| compound | case | method | remark | result |
|---|---|---|---|---|
| (001) face of silicon (2×1 structure, rest of the surface covered with H) | band of the bend of GeH bonded to two Si (mixed with the bend of H bonded to Ge and Si; the higher in wavenumber of 2 such; one mode per cell) at the reacting site after the step Cl* + H* → HCl(g) (with both atoms from the first of two neighbouring top atoms that aren't dimerised (SiH-Cl and GeH-H); each site atom also has an outer H), in-plane cell area of 2.4 nm² | r²SCAN+rVV10 | the product may have lower forms | ω_harm 568 cm^-1; harmonic wavenumber after deuteration (H → D) 403 cm^-1 |
| gaseous pyrrolidine | N atom (bonded to H and 2 C), free molecule | RPBE ΔSCF on r²SCAN+rVV10 geometries | - | N 1s ionization potential (IP, relative to vacuum, aligned to one experimental line) 404.51 eV; N 1s binding energy shift relative to N bonded to 3 H in gas-phase NH₃ -1.01 eV |